Calculated properties

* InAs (110) (F-43m) on a PbBrF (001) (P4/nmm) substrate: r2SCAN+rVV10 with HSE06 band edges valence band discontinuity ΔEv (positive if higher in InAs) 2.37 eV, conduction band discontinuity ΔEc (positive if higher in InAs) -0.600 eV
* BaSi2O5 (100) (Pnma) on a Si (100) (Fd-3m) substrate, coincidence cell 2: r2SCAN+rVV10 with HSE06 band edges valence band discontinuity ΔEv (positive if higher in BaSi2O5) -4.54 eV, conduction band discontinuity ΔEc (positive if higher in BaSi2O5) 1.02 eV
* RbErO2 (10-14) (R-3m) on a Ta3N5 (001) (Cmcm) substrate: r2SCAN+rVV10 with HSE06 band edges (remark: 4f levels left out) valence band discontinuity ΔEv (positive if higher in RbErO2) -2.12 eV, conduction band discontinuity ΔEc (positive if higher in RbErO2) 0.737 eV
* MoO3 (100) (Pnma) on a GaP (110) (F-43m) substrate: r2SCAN+rVV10 with HSE06 band edges valence band discontinuity ΔEv (positive if higher in MoO3) -2.04 eV, conduction band discontinuity ΔEc (positive if higher in MoO3) -1.05 eV
* BiNbO4 (010) (Pnna) on a TiO2 (101) (I41/amd) substrate: r2SCAN+rVV10 with HSE06 band edges valence band discontinuity ΔEv (positive if higher in BiNbO4) 2.34 eV, conduction band discontinuity ΔEc (positive if higher in BiNbO4) 2.89 eV
* MgSe (100) (Fm-3m) on a PbTiO3 (100) (Pm-3m) substrate: r2SCAN+rVV10 with HSE06 band edges valence band discontinuity ΔEv (positive if higher in MgSe) 1.40 eV, conduction band discontinuity ΔEc (positive if higher in MgSe) 1.23 eV
* I4/mmm Ba4As2O(001) on Fm-3m MgS(100): r2SCAN+rVV10 with HSE06 band edges valence band discontinuity ΔEv (positive if higher in Ba4As2O) 0.638 eV, conduction band discontinuity ΔEc (positive if higher in Ba4As2O) -2.06 eV
* GaP (110) (F-43m) on a SrTiO3 (100) (Pm-3m) substrate, coincidence cell 4: r2SCAN+rVV10 with HSE06 band edges valence band discontinuity ΔEv (positive if higher in GaP) 2.68 eV, conduction band discontinuity ΔEc (positive if higher in GaP) 1.56 eV
* I-43m Li3NbO4(110) on F-43m BeS(110): r2SCAN+rVV10 with HSE06 band edges valence band discontinuity ΔEv (positive if higher in Li3NbO4) -1.53 eV, conduction band discontinuity ΔEc (positive if higher in Li3NbO4) -0.128 eV
* LiO (0001) (P63/mmc) on a KNO3 (11-20) (R3m) substrate: r2SCAN+rVV10 with HSE06 band edges valence band discontinuity ΔEv (positive if higher in LiO) 2.47 eV, conduction band discontinuity ΔEc (positive if higher in LiO) 1.78 eV
* MnO (100) (Fm-3m) on an InP (110) (F-43m) substrate: r2SCAN+rVV10 with HSE06 band edges valence band discontinuity ΔEv (positive if higher in MnO) 0.131 eV, conduction band discontinuity ΔEc (positive if higher in MnO) 1.76 eV
* Cmc21 K2S3(100) on Pm-3m BaSnO3(110): r2SCAN+rVV10 with HSE06 band edges valence band discontinuity ΔEv (positive if higher in K2S3) 2.28 eV, conduction band discontinuity ΔEc (positive if higher in K2S3) 2.06 eV
* Sr3P2O8 (0001) (R-3m) on a Mg2Si (111) (Fm-3m) substrate: r2SCAN+rVV10 with HSE06 band edges valence band discontinuity ΔEv (positive if higher in Sr3P2O8) -3.97 eV, conduction band discontinuity ΔEc (positive if higher in Sr3P2O8) 3.03 eV
* BaMoO4 (101) (I41/a) on a SnO2 (101) (P42/mnm) substrate: r2SCAN+rVV10 with HSE06 band edges valence band discontinuity ΔEv (positive if higher in BaMoO4) -0.483 eV, conduction band discontinuity ΔEc (positive if higher in BaMoO4) 2.19 eV
* YF3 (010) (Pnma) on a Mg3NF3 (100) (Pm-3m) substrate: r2SCAN+rVV10 with HSE06 band edges valence band discontinuity ΔEv (positive if higher in YF3) -4.96 eV, conduction band discontinuity ΔEc (positive if higher in YF3) -0.131 eV
* InGaAs2 (100) (P-4m2) [zincblende (110)] on a ScAlN2 (110) (Pmc21) [wurtzite (10-10)] substrate, coincidence cell 3: r2SCAN+rVV10 with HSE06 band edges valence band discontinuity ΔEv (positive if higher in InGaAs2) 1.82 eV, conduction band discontinuity ΔEc (positive if higher in InGaAs2) -1.83 eV
* SnSe (100) (Pnma) on a Nd2O2S (0001) (P-3m1) substrate: r2SCAN+rVV10 with HSE06 band edges (remark: 4f levels left out) valence band discontinuity ΔEv (positive if higher in SnSe) 1.54 eV, conduction band discontinuity ΔEc (positive if higher in SnSe) -1.37 eV
* KTaO3 (110) (Pm-3m) on a BaSnO3 (110) (Pm-3m) substrate, coincidence cell 2: r2SCAN+rVV10 with HSE06 band edges valence band discontinuity ΔEv (positive if higher in KTaO3) 0.106 eV, conduction band discontinuity ΔEc (positive if higher in KTaO3) 0.952 eV
* Fm-3m KBr(100) on Pnma YF3(010): r2SCAN+rVV10 with HSE06 band edges valence band discontinuity ΔEv (positive if higher in KBr) 3.96 eV, conduction band discontinuity ΔEc (positive if higher in KBr) -0.839 eV
* CdSe (11-20) (P63mc) on a Ca2SiO4 (100) (Pnma) substrate: r2SCAN+rVV10 with HSE06 band edges valence band discontinuity ΔEv (positive if higher in CdSe) 1.80 eV, conduction band discontinuity ΔEc (positive if higher in CdSe) -2.67 eV
* PtP2 (100) (Pa-3) on a GaAs (100) (F-43m) substrate: r2SCAN+rVV10 with HSE06 band edges valence band discontinuity ΔEv (positive if higher in PtP2) -0.0381 eV, conduction band discontinuity ΔEc (positive if higher in PtP2) 0.413 eV
* PbTiO3 (210) (P4mm) on a CaHBr (001) (P4/nmm) substrate: r2SCAN+rVV10 with HSE06 band edges valence band discontinuity ΔEv (positive if higher in PbTiO3) 0.971 eV, conduction band discontinuity ΔEc (positive if higher in PbTiO3) -1.33 eV
* Sm2O2S (0001) (P-3m1) on an AlP (110) (F-43m) substrate, coincidence cell 4: r2SCAN+rVV10 with HSE06 band edges (remark: 4f levels left out) valence band discontinuity ΔEv (positive if higher in Sm2O2S) -1.39 eV, conduction band discontinuity ΔEc (positive if higher in Sm2O2S) 0.273 eV
* Mg2V2O7 (001) (P-1) on a GaSb (110) (F-43m) substrate: r2SCAN+rVV10 with HSE06 band edges valence band discontinuity ΔEv (positive if higher in Mg2V2O7) -3.96 eV, conduction band discontinuity ΔEc (positive if higher in Mg2V2O7) -0.348 eV
* CaI2 (0001) (P-3m1) on a MgO (100) (Fm-3m) substrate: r2SCAN+rVV10 with HSE06 band edges valence band discontinuity ΔEv (positive if higher in CaI2) -0.492 eV, conduction band discontinuity ΔEc (positive if higher in CaI2) -2.91 eV
* CoF2 (101) (P42/mnm) on a CaMg2Bi2 (0001) (P-3m1) substrate, coincidence cell 2: r2SCAN+rVV10 with HSE06 band edges valence band discontinuity ΔEv (positive if higher in CoF2) -3.63 eV, conduction band discontinuity ΔEc (positive if higher in CoF2) 0.771 eV
* YAlO3 (001) (Pnma) on a MnTiO3 (10-14) (R-3) substrate, coincidence cell 2: r2SCAN+rVV10 with HSE06 band edges valence band discontinuity ΔEv (positive if higher in YAlO3) -2.05 eV, conduction band discontinuity ΔEc (positive if higher in YAlO3) 1.95 eV
* PdS (101) (P42/m) on a SnO2 (100) (P42/mnm) substrate: r2SCAN+rVV10 with HSE06 band edges valence band discontinuity ΔEv (positive if higher in PdS) 2.01 eV, conduction band discontinuity ΔEc (positive if higher in PdS) 0.0354 eV
* HfO2 (001) (P42/nmc) on a NaLuS2 (10-14) (R-3m) substrate: r2SCAN+rVV10 with HSE06 band edges valence band discontinuity ΔEv (positive if higher in HfO2) -3.01 eV, conduction band discontinuity ΔEc (positive if higher in HfO2) 0.0422 eV
* YPtSb (100) (F-43m) on a LiI (100) (Fm-3m) substrate: r2SCAN+rVV10 with HSE06 band edges valence band discontinuity ΔEv (positive if higher in YPtSb) 3.14 eV, conduction band discontinuity ΔEc (positive if higher in YPtSb) -1.18 eV
* La2O2Te (101) (I4/mmm) on a GaAs (111)B (F-43m) substrate, coincidence cell 2: r2SCAN+rVV10 with HSE06 band edges valence band discontinuity ΔEv (positive if higher in La2O2Te) -1.30 eV, conduction band discontinuity ΔEc (positive if higher in La2O2Te) 0.0140 eV
* TiO2 (112) (I41/amd) on a Si (110) (Fd-3m) substrate, coincidence cell 3: r2SCAN+rVV10 with HSE06 band edges valence band discontinuity ΔEv (positive if higher in TiO2) -3.05 eV, conduction band discontinuity ΔEc (positive if higher in TiO2) -0.572 eV [experimental value: the interface of Si with TiO2 (amorphous): conduction band offset 0.1 eV (TiO2's edge is the higher, film); the interface of Si with TiO2 (anatase): valence band offset 1 eV (Si's edge is the higher, film, amorphous interfacial layer present, temperature-dependent leakage current)]